DFT results

[ωB97X-D3(BJ)] gaseous PEt⁺, doublet, cation of: ethylphosphorus: zero point energy (ZPE) = 1.737 eV, min. harmonic vib. freq. = 344 1/cm, maximum harmonic wavenumber ν̃_max = 3234 1/cm
[GGA-PBEsol] magnesium and hafnium co-doped AlN, hexagonal BN-like polymorph with planarity enforced, 8.33% and 8.33% of cation sites respectively, no applied stress, one SQS realization with cell contents Al₄₀Mg₄Hf₄N₄₈ (remark: not checked against measurements): energy referenced to the wurtzite polymorph = 114.5 meV per formula unit
[LDA] In+Nb co-substituted HfO₂ with the tetragonal P42/nmc structure (cation-site fractions: 6.25% In, 6.25% Nb), no applied stress, one SQS realization with cell contents Hf₂₈In₂Nb₂O₆₄ (remark: the same calculation in r2SCAN+rVV10 missed its lab check; the tetragonal cell is distorted, and is tetragonal only on average): relative energy (polar Pca2_1 phase = 0) = 61.1 meV per formula unit
[r2SCAN with semicore states] amorphous In-Ga-Zn oxide (In:Ga:Zn = 3:1:2), O atom (bonded to 3 In and 1 Zn at 1.99 to 2.24 Å), defect-free, quenched sample 4 (remark: such values missed their lab check; a learned potential made the glass): oxygen-17 quadrupolar coupling C_Q = 2.67 MHz
[HSE06-D3(BJ)//r2SCAN+rVV10] noncrystalline SiO₂ surface with 4.1 OH per 100 Å², etch step (*O)SiF3 + H2O(g) + H2O(g) → *OH + H2O(g) + SiF3(OH)(g) (H2O breaking the last Si-O back bond, with a second H2O as the proton's relay; once the site has reacted with 2 HF), reacting Si initially has nearest neighbors F at 1.56, 1.57 and 1.57 Å and O at 1.60 Å and loses its bond to the one at 1.60 Å, 1.45 nm² cell (remark: one patch of a glass that a learned potential made; one site of one small amorphous model; the surface is metastable, as it has a lower form): calculated initial thin-slab band gap including surface states = 7.52 eV, slab HOMO energy vs. vacuum before the reaction step = -9.15 eV, lowest unoccupied level of the slab relative to the vacuum level before reaction = -1.63 eV, calculated thin-slab E_gap incl. surface states after reaction and desorption of any volatile product = 7.53 eV, highest occupied energy level of the slab relative to vacuum after the reaction step and removal of any gaseous product = -8.92 eV, E_LUMO − E_vac of the slab (after the step, any gaseous product desorbed) = -1.39 eV
[r2SCAN-D4//ωB97X-D3(BJ)] gaseous Si(OH), name: hydroxosilicon (remark: not checked against measurements): vertical IE = 7.19 eV, adiabatic ionisation energy = 6.81 eV, vertical electron affinity EA_v = 0.49 eV, AEA = 0.58 eV, anion VDE = 0.69 eV
[transition-state theory with Eckart tunneling on PW6B95-D3(BJ)//ωB97X-D3(BJ)] gas-phase reaction WCl5 + Si(OH)(OSiH3)3 → W(OH)Cl4 + SiCl(OSiH3)3, second reactant: a molecular model of a lone silanol; surface modeled: silica (remark: not checked against measurements; strong spin-orbit coupling is left out): common logarithm of the high-pressure limiting rate coefficient in cm³ molecule⁻¹ s⁻¹ at 100 °C = -21.1, common logarithm of the high-pressure limiting rate coefficient in cm³ molecule⁻¹ s⁻¹ at 200 °C = -20.3, common logarithm of the high-pressure limiting rate coefficient in cm³ molecule⁻¹ s⁻¹ at 300 °C = -19.8, common logarithm of the high-pressure limiting rate coefficient in cm³ molecule⁻¹ s⁻¹ at 400 °C = -19.3
[HSE06 on r2SCAN geometries] amorphous In-Ga mixed oxide with a molar In-to-Ga ratio of 1:5, Ga atom (bonded to 4 O and 1 H; to 4 O without the defect; 2.04 Å from the defect) at an O vacancy holding one H (charge -1; as H on metal; the missing O was bonded to 3 Ga; nearest metals Ga at 2.1 Å, Ga at 2.2 Å, Ga at 2.3 Å, Ga at 3.1 Å and Ga at 3.7 Å) (remark: such values missed their lab check; a learned potential made the glass; metals trap two of the electrons, and in HSE06 such forms are almost never as stable as charge +1; includes a lasting rearrangement of the glass): ⁷¹Ga quadrupole coupling C_Q (eQV_zz/h) = 19.6 MHz
[r2SCAN+rVV10//rev-vdW-DF2] CH3CH2C(O)CCHC adsorbed on Mo(110) (remark: the same calculation in rev-vdW-DF2 missed its lab check): formation energy E_f with respect to gaseous CH₄, H₂O and H₂ = 4.39 eV
[ωB97X-D3(BJ)] product complex of the gas-phase reaction Hf(CH3O)3Cp + Si(OH)2(OSiH3)2 → Hf(OSi(OH)(OSiH3)2)(CH3O)2Cp + CH3OH, singlet; second reactant: a molecular model of a geminal silanol; surface modeled: silica: distance between the Hf and O atoms whose bond is broken in the reaction = 2.39 Å, Hf-O Mayer bond order (bond broken by the reaction) = 0.36, distance between the H and O atoms whose bond is broken in the reaction = 3.33 Å, H-O Mayer bond order (bond broken by the reaction) = 0.00, Hf-O bond distance (bond that forms during the reaction) = 2.00 Å, Mayer bond index of the Hf-O bond that the reaction creates = 0.84
[optB88-vdW//rev-vdW-DF2] the reaction CNH2* → CNH* + H* on Al/Rh-terminated RhAl(110) (remark: the same calculation in rev-vdW-DF2 missed its lab check; a much lower path may exist): transition-state energy relative to the adsorbed reactant = 1.35 eV
[r²SCAN] AlP in F4̄3m, #216, intrinsic stacking fault (ISF) on (111): excess volume per unit fault area, ΔV/A = 0.019 Å, electron potential energy discontinuity at the fault, positive if higher on the cation-face side = 0.066 eV